Computed values

- amorphous SiOCN (hydrogen content 11 at.%, cell composition Si$_{40}$O$_{40}$N$_{18}$C$_{10}$H$_{14}$), reaction Si-C + CH3OH → Si-OCH3 + H-C of one molecule with one Si-C bond, for cleavage of one typical 1.88 Å bond between the Si under attack (bound to 2 O, 1 N, 1 C) and the departing C (bound to 2 H, 2 Si, at 106°, 106° and 129° to that bond): r²SCAN+rVV10 (remark: this method missed its lab check on reaction energies; the glass is a bond-switching model) Gibbs energy of reaction Δ$_{r}$G (25 °C, all partial pressures 1 bar) 0.97 eV, Gibbs energy of reaction Δ$_{r}$G (400 °C, all partial pressures 1 bar) 1.69 eV, Gibbs energy of reaction Δ$_{r}$G (900 °C, all partial pressures 1 bar) 2.62 eV
- N dangling bond bonded to two Si, close to the interface of Si$_{3}$N$_{4}$ on polar Al$_{0.25}$Ga$_{0.75}$N faces, 2.4 Å into the amorphous Si3N4 from interface 2, the N face, (000-1), of Al0.25Ga0.75N against Si3N4, total charge 0, reaction: N-H + H′2 → N-H′ + HH′: r²SCAN+rVV10 (remark: one path at one site in one model; an end point may not be fully relaxed; more than one step, with one saddle converged; not checked against measurements) activation energy of the forward reaction 1.18 eV
- freestanding ZrO$_{2}$ membrane with (101) faces and 6 cation layers, derived from the tetragonal P42/nmc polymorph, indexed on a 3.6 × 3.6 × 5.2 Å cell, with 2 H2O taken up on each face, doped with 1 Al for Zr and 1 interstitial H per 45 Å² cell, dopants in the middle layers: PBEsol on r²SCAN+rVV10 geometries (remark: not checked against measurements; the doped film is only metastable; sensitive to the arrangement of H) absolute change in vacuum-level offset upon doping 0.11 eV
- reaction Mo(acac)3* + O* → Mo(CH3C(O)CC(CH3)O)(acac)2* + OH* on Mo(110) precovered with 6.8 O per nm², 1.75 nm² cell, acac: acetylacetonate: rev-vdW-DF2 (remark: this method missed its lab check on clean surfaces' barriers; close to its periodic image, so may depend on the cell's size) E$_{act}$ vs. separately adsorbed reactants 2.17 eV
- aqueous deprotonation reaction [Pt(HSO$_{4}$)(H$_{2}$O)$_{3}$]⁺ → [Pt(SO$_{4}$)(H$_{2}$O)$_{3}$] + H⁺, ligand, in any protonation state: sulfate: PBE0-D3(BJ)/SMD//B3LYP-D4 with 12 explicit outer waters (remark: the same calculation in ωB97M-V/SMD missed its lab check; the method's mean absolute error on like measurements is 2.2 log units) pKa value at 25 °C -5.2
- single Pd_Al defect 5.4 Å beneath the Al-terminated Al$_{3}$Ti(110) surface: rev-vdW-DF2 (remark: this method missed its lab check on pure metals) substitution energy E$_{sub}$ (Pd on the Al site, elemental solid reference states) -0.20 eV
- a-Si$_{2}$N$_{2}$O with 1.7 NH$_{2}$/nm², 3.4 OH/nm² and 3.4 NH/nm², Ga atom (bonded to 3 C, and to O of the surface) of intact adsorbed GaMe3, adsorbate coverage of 0.85 per nm²: r²SCAN ΔSCF on r²SCAN+rVV10 geometries (remark: its lab check passed, but had no case like this; one small patch, and a learned potential made the glass; the surface is metastable, as it has a lower form; its calibration, in a metal, may not carry over) E$_{B}$(Ga 2p3/2) (adsorbate-free surface E$_{vac}$ = 0, calibrated to one experimental line) 1121.29 eV
- N on O's site with added H near the interface of amorphous Al2O3 on amorphous InGaZn4O7, 0.3 Å into the amorphous Al2O3 from interface 1: HSE06 (remark: one site in one model) net spin magnetic moment in charge state +1 1 Bohr magnetons, max. Hirshfeld spin per atom (N, q = +1) 0.59 Bohr magnetons
- clean InP(110), O atom (bonded to C, and to In of the surface) of intact adsorbed HCOOH, adsorbate coverage of 0.68 per nm²: HSE06 ΔSCF on r²SCAN+rVV10 geometries (remark: its lab check passed, but had no case like this; less sure, as electrons probably drifted into a level that the hole pulls down) E$_{B}$(O 1s) (adsorbate-free surface E$_{vac}$ = 0, calibrated to one experimental line) 537.67 eV
- amorphous Ga-Zn oxide (Ga:Zn = 5:1), O atom (neighbours Ga at 1.84 Å (which has 4 O), Ga at 1.91 Å (5 O), Ga at 1.98 Å (5 O)), defect-free, quenched sample 5, 1 eV broadening, energy scale calibrated to ZnO's measured peak: LAK with a full core hole on r²SCAN geometries (remark: such values missed their lab check; a learned potential made the glass) leading-edge position of the O K-edge XAS at σ$_{abs}$ = 0.25 Mb 532.77 eV, intensity-weighted mean energy of the O K-edge absorption (528–548 eV) 538.98 eV, E$_{peak}$ (O K-edge XAS, peak 1 of 3) 534.5 eV, E$_{peak}$ (O K-edge XAS, 2nd of 3 peaks) 539.1 eV, O K-edge photoabsorption peak location (no. 3 of 3) 545.1 eV
- monoclinic ZrO2 in P21/c, Cu on Zr's site, charge -1: r2SCAN (remark: such values missed their lab check; the ground state's spin is unsure) initial-state O 1s BE shift vs. pristine bulk (one atom, 1.8 Å from defect center) 0.33 eV, initial-state O 1s core-level binding energy shift relative to pristine bulk for an atom 1.9 Å from the defect center (3rd highest value among 3 inequivalent site types at that distance) 0.32 eV, initial-state O 1s core-level binding energy shift relative to the pristine crystal for an atom 1.9 Å from the defect center (2nd highest value among 3 inequivalent site types at that distance) 0.39 eV, oxygen 1s initial-state core-level shift (CLS) in binding energy with respect to the pristine crystal, for the one atom with the highest value among 3 inequivalent types 1.9 Å from the center of the defect 0.57 eV, initial-state O 1s BE shift vs. pristine bulk (one atom, 2.9 Å from defect center) -0.70 eV, O 1s binding energy shift from the defect-free crystal in the initial-state approximation, for one atom 3.0 Å from the defect centre (lower value of 2 site types at this distance) -0.63 eV
- reaction Ni(Me-amd)* → Ni(CH3NC(CH3)NCH2)* + H* on Al-terminated Ni2Al3(10-11), Me-amd: N,N'-dimethylacetamidinate: rev-vdW-DF2 (remark: the barrier may be too low, as DFT didn't follow the whole path) C–H distance in the transition state, breaking bond 1.69 Å, TS imaginary mode frequency with a frozen slab (absolute value) 732 cm^-1, q$_{ads}$(TS), net Bader charge -2.51 e, ZPE difference between transition state and initial state -0.15 eV
- reaction Al(CH3)2Cl* → Al(CH3)2* + Cl* on Al-terminated RuAl(100) precovered with 1.9 chd per nm², 1.61 nm² cell, chd: 1,3-cyclohexadiene: rev-vdW-DF2 (remark: this method missed its lab check on clean surfaces' barriers; the clean surface's cell may differ in width) change in apparent activation energy relative to the clean surface, both measured from the gas phase -0.03 eV
- individual V adatom on the bare Ta-terminated (0001) face of θ-phase TaN: transition-state theory on RPBE with rev-vdW-DF2's prefactor (remark: the same calculation in r2SCAN+rVV10 missed its lab check on barriers) per-path rate constant for hopping in the lowest-barrier direction at 25 °C 1.6e+10 s⁻¹, per-path rate constant for hopping in the lowest-barrier direction at 100 °C 4.3e+10 s⁻¹
- interstitial Cl in amorphous In-Zn oxide (In:Zn = 1:3), mean over sites: HSE06 + transition-state theory with r²SCAN prefactors (remark: a learned potential made the glass; not checked against measurements; a lower hop is often missed; one hop doesn't show how mobile it is) log10 of the lowest-barrier hop rate per second, charge -1, Cl moving to another site, at 100 °C -5.0, log10 of the lowest-barrier hop rate per second, charge -1, Cl moving to another site, at 250 °C 0.0, log10 of the lowest-barrier hop rate per second, charge -1, Cl moving to another site, at 400 °C 2.8
- anti-aligned MgCl$_{2}$-on-SnS$_{2}$ bilayer under in-plane interlayer translation from the AbC AcB to the AbC BaC registry, site letters run upward, cations lowercase and anions uppercase, layers constrained to equal in-plane lattice constants: r²SCAN+rVV10 (remark: not checked against measurements) lattice constant 3.640 Å, biaxial strain in the SnS$_{2}$ layer -0.41 %, biaxial strain in the MgCl$_{2}$ layer 0.76 %, change in the electrostatic potential step (top vacuum minus bottom vacuum) 12.6 mV, out-of-plane 2D switchable polarisation (magnitude of ΔP$_{z}$/2) 0.056 pC/m, interlayer binding energy per unit area for the AbC AcB stacking 12.49 meV/Å²